DFT results

a (0001)-oriented TiW3 surface (space group R-3m) (4.6 Å film) was studied in DFT (r2SCAN), where its density of states within about 0.2 eV of the Fermi energy equals 1.351 states/eV per atom.
Within DFT-LDA, a two-dimensional crystal of ZrTi2Se6 (space group C2/m) (2 layers) is found to have a density of states within about 0.2 eV of the Fermi energy of 0.243 states/eV per atom.
A slab cut parallel to the (11-20) plane of Ca2LaAg2Ge2 (about 11 Å thick (on the ordered crystal's own axes), with Cu for the outermost Ag) was studied in DFT (r2SCAN), where its density of states within about 0.2 eV of the Fermi energy equals 0.438 states/eV per atom.
Within HISS, a (10-11)-oriented ScCo6Ge6 surface (space group P6/mmm) (7.5 Å film) is found to have a density of states within about 0.2 eV of the Fermi energy of 0.376 states/eV per atom.
A slab cut parallel to the (0001) plane of Ca2Mg4Zn (about 15 Å thick (on the ordered crystal's own axes), with Li for the outermost Mg) was studied in hybrid DFT (HSE06), where its density of states within about 0.2 eV of the Fermi energy equals 0.473 states/eV per atom.
LaRu2P2 (space group I4/mmm) was studied in vdW-DF-cx, where its density of states within about 0.2 eV of the Fermi energy equals 0.492 states/eV per atom.
a (110)-oriented NiCuAl2 surface (space group P4/mmm) (4.1 Å film) was studied in LDA (VWN), where its density of states within about 0.2 eV of the Fermi energy equals 0.330 states/eV per atom.
ScHf4N4 (space group I4/m) was studied in MS-B86bl, where its density of states within about 0.2 eV of the Fermi energy equals 0.335 states/eV per atom.
a (10-10)-oriented Mg3PtGa3Ge2 surface (space group P-62m) (17.5 Å film) was studied in DFT (PBEsol), where its density of states within about 0.2 eV of the Fermi energy equals 0.310 states/eV per atom.
The (100) surface of WMoCr (space group P4/nmm) (9.1 Å film) was studied in HSE12s+SOC, where its density of states within about 0.2 eV of the Fermi energy equals 0.543 states/eV per atom.
The (110) face of dimanganese arsenide (Mn2As) (space group F-43m) (5.8 Å film) was studied in mBEEF (remark: doubtful: the cells may be in different spin or electronic states, so their differences needn't come from the stated change), where its density of states within about 0.2 eV of the Fermi energy equals 0.672 states/eV per atom, its spin polarisation near the Fermi level equals 1.62 % and its largest single-site spin moment (m_max) equals 3.666 μ_B.
a (100)-oriented RhCo surface (space group I41/amd) (7.2 Å film) was studied in DFT (PBEsol), where its density of states within about 0.2 eV of the Fermi energy equals 1.678 states/eV per atom, its spin polarisation near the Fermi level equals -23.56 % and its largest single-site spin moment (m_max) equals 1.881 μ_B.
Within optB88-vdW, the (111) surface of Cs2WBr6 (space group Fm-3m) (12.2 Å film) is found to have a density of states within about 0.2 eV of the Fermi energy of 1.447 states/eV per atom.
a (100)-oriented CoAu2Zn5 surface (space group I4/mmm) (3.9 Å film) was studied in DFT (r2SCAN), where its density of states within about 0.2 eV of the Fermi energy equals 0.378 states/eV per atom.
The (100) surface of Pd3In2As (space group Cmc21) (11.6 Å film) was studied in DFT (r2SCAN) (remark: doubtful: the cells may differ in a second way, such as a distortion that only some of them made, so their differences needn't come from the stated change), where its density of states within about 0.2 eV of the Fermi energy equals 0.511 states/eV per atom.
Within DFT (r2SCAN), Zr2Co2Sn (space group P4/mbm) is found to have a density of states within about 0.2 eV of the Fermi energy of 0.742 states/eV per atom.
A (001) film of FeAs (about 9 Å thick, with Sb for the outermost As) was studied in hybrid DFT (HSE06), where its density of states within about 0.2 eV of the Fermi energy equals 0.188 states/eV per atom, its spin polarisation near the Fermi level equals 40.64 % and its largest single-site spin moment (m_max) equals 2.898 μ_B.
Within DFT (r2SCAN), the (11-20) surface of CoNiCu6 (space group P3m1) (6.2 Å film) is found to have a density of states within about 0.2 eV of the Fermi energy of 0.487 states/eV per atom, a spin polarisation near the Fermi level of -41.22 % and a largest single-site spin moment (m_max) of 2.093 μ_B.
The (100) surface of Np2Rh2In (space group P4/mbm) (11.2 Å film) was studied in DFT (PBEsol), where its density of states within about 0.2 eV of the Fermi energy equals 2.737 states/eV per atom, its spin polarisation near the Fermi level equals 76.02 % and its largest single-site spin moment (m_max) equals 3.417 μ_B.
a (100)-oriented MgNiSn2 surface (space group Cmmm) (9.2 Å film) was studied in HSE12s (remark: doubtful), where its density of states within about 0.2 eV of the Fermi energy equals 0.443 states/eV per atom.
The (101) surface of AuAl (space group P4/nmm) (8.8 Å film) was studied in DFT-LDA, where its density of states within about 0.2 eV of the Fermi energy equals 0.398 states/eV per atom.
Within DFT (r2SCAN), a (001)-oriented Y2Pd2Cu3 surface (space group C2/m) (11.8 Å film) is found to have a density of states within about 0.2 eV of the Fermi energy of 0.611 states/eV per atom.
Within rev-vdW-DF2, a (100) film of MgHf2Ni2 (about 7 Å thick (on the ordered crystal's own axes), with Sc for the outermost Hf) is found to have a density of states within about 0.2 eV of the Fermi energy of 0.814 states/eV per atom.
YZr4Ru5 (space group P4/mmm) was studied in vdW-DF2, where its density of states within about 0.2 eV of the Fermi energy equals 0.314 states/eV per atom.